Calculated properties

| formula | space group | system | method | remark | result |
|---|---|---|---|---|---|
| baddeleyite-type HfO2 | - | Ag atom occupying a Hf lattice site, spin-polarized, total moment 1 μB at charge state +2 and 0 μB at charge state +1, not the lowest-energy structure but a metastable one at charge state +1 | HSE06 | the host also self-traps holes; from an extrapolated curve; such barriers missed their lab check, and real ones can be far lower | Marcus barrier height for hole trapping at the defect with charge +1 0.16 eV |
| diamond cubic Si | Fd-3m | Ga on Si's site next to Pt on Si's site, net spin 1 μB at charge 0 and 0 μB at charge -1 | HSE06 | the spin is unsure; such barriers missed their lab check, and real ones can be far lower | electron capture barrier from Marcus theory (initial charge state 0) 0.07 eV; Marcus barrier height for hole trapping at the defect with charge -1 0.45 eV |